DFT results

DFT-PBEsol gives SrPt2Zn3 [Cmcm, No. 63] a heat of formation of -0.6 eV/atom.

LAK predicts that YPdP [P-6m2] has a heat of formation of -1.2 eV/atom.